At the DFT-r2SCAN level, the (1 1 0) surface plane of Mg2C (magnesium carbide) in Fm-3m, cubic (7.7 Å film) shows an ionization potential of 4.0 eV.

At the DFT-HSE06 level, the (0 1 0) surface plane of Ba3Zn2P4 (barium zinc phosphide) in C2/m, monoclinic (8.6 Å film) shows an ionization potential of 2.9 eV.

According to DFT-r2SCAN, an atomically thin sheet of InGeTe3 in P-31m, trigonal (1 layer) has an ionization potential of 5.5 eV.

According to DFT-PBEsol, the (0 1 0) surface plane of Ga5PAs3Sb in Imm2, orthorhombic (8.1 Å film) has an ionization potential of 4.7 eV.

According to DFT-HSE06, the (11-20) surface plane of Sn4GeTe5 in R-3m, rhombohedral (4.4 Å film) has an ionization potential of 4.6 eV.

According to DFT-HSE06, the (0 1 0) surface plane of ScNiP (scandium nickel phosphide) in Pnma, orthorhombic (7.4 Å film) has an ionization potential of 4.0 eV.

At the MS2 level, the (10-10) surface of Pb5SnS4Se2 in P-3m1 (3.6 Å film) shows an ionization potential of 4.3 eV.

At the rVV10 level, an atomically thin sheet of In2S3 (indium sulfide) in Cm, monoclinic (3 layers) (remark: doubtful) shows an ionization potential of 6.4 eV.

According to DFT-PBEsol, the (1 1 0) surface plane of fergusonite NbLuO4 in C2/c, monoclinic (9.3 Å film) has an ionization potential of 5.6 eV.

According to vdW-DF-cx, the (1 0 0) surface plane of CdBa2B2O6 in C2/m, monoclinic (4.2 Å film) has an ionization potential of 3.9 eV.

According to WC, the (0 1 0) surface plane of MgPb2SnSe4 (magnesium lead tin selenide) in C2/m, monoclinic (8.3 Å film) has an ionization potential of 4.7 eV.

At the HISS level, the (11-20) surface plane of MgCd2ZnSe4 (magnesium cadmium zinc selenide) in P3m1, trigonal (6.3 Å film) shows an ionization potential of 6.8 eV.

According to MS-B86bl, a sheet of NbPo2H in R3m (2 layers) has an ionization potential of 4.1 eV.

According to HISS, an atomically thin sheet of P2WO8 has an ionization potential of 11.8 eV.

According to DFT-PBEsol, the (1 0 0) surface plane of Al2InAsSb2 in Imm2, orthorhombic (10.8 Å film) has an ionization potential of 5.0 eV.

At the DFT-PBEsol level, the (11-20) surface plane of CaHgBr2 (calcium mercury bromide) in R-3m, rhombohedral (6.2 Å film) shows an ionization potential of 5.5 eV.

At the DFT (LDA) level, the (1 1 0) surface plane of GaCdNO in Pca2_1, orthorhombic (8.9 Å film) shows an ionization potential of 5.7 eV.

According to DFT-r2SCAN, the (0 1 0) surface plane of Bi2S2Se in Immm, orthorhombic (8.3 Å film) has an ionization potential of 5.5 eV.

According to DFT-HSE06, the (100) surface of VNbO4 in Cmm2 (6.6 Å film) has an ionization potential of 5.3 eV.

At the rVV10 level, an atomically thin sheet of Bi2Sb2Ga2Te9 in C2/m, monoclinic (1 layer) shows an ionization potential of 5.1 eV.

At the DFT-PBEsol level, the (1 0 0) surface plane of NaCoF3 (sodium cobalt fluoride) in Pnma, orthorhombic (11.2 Å film) (remark: not the ground state) shows an ionization potential of 4.8 eV.

At the DFT (LDA) level, a thin (100)-oriented layer of CsCdAs (cesium cadmium arsenide) (about 9 Å thick (on the ordered crystal's own axes), with Sb for the outermost As) shows an ionization potential of 2.8 eV.

At the DFT-HSE06 level, the (0 0 1) surface plane of SrScAgTe3 (strontium scandium silver telluride) in P2_1/m, monoclinic (9.5 Å film) shows an ionization potential of 5.5 eV.

At the DFT-r2SCAN level, the (0 1 0) surface plane of NaC (sodium carbide) in Immm, orthorhombic (16.2 Å film) shows an ionization potential of 5.4 eV.